Simulation summary

SrSnN2O8 (space group C2/m, #12)
functional: r²SCAN
mean distance from the N site to its 4 nearest neighbours: 1.376 Å

KZrNO5 (space group C2/c, #15)
functional: r²SCAN
mean distance from the N site to its 4 nearest neighbours: 1.386 Å

SrGeN2O8 (space group C2/m, #12)
functional: r²SCAN
mean distance from the N site to its 4 nearest neighbours: 1.380 Å

In2Ga5N4As3 (space group Cm)
functional: r²SCAN
mean distance from the N site to its 4 nearest neighbours: 2.071 Å

Ga2AlNAs2 (space group Cm, #8)
functional: r²SCAN
mean distance from the N site to its 4 nearest neighbours: 2.027 Å

InGa6N4Sb3 (space group Cm, #8)
functional: r²SCAN
remark: doubtful: the result may have an error that comes from the set-up or the analysis
mean distance from the N site to its 4 nearest neighbours: 2.063 Å

InAl3N4 (space group Pm)
functional: GGA-PBEsol
mean distance from the N site to its 4 nearest neighbours: 1.966 Å

InGaAl2N4 (space group Cm)
functional: r²SCAN
mean distance from the N site to its 4 nearest neighbours: 1.977 Å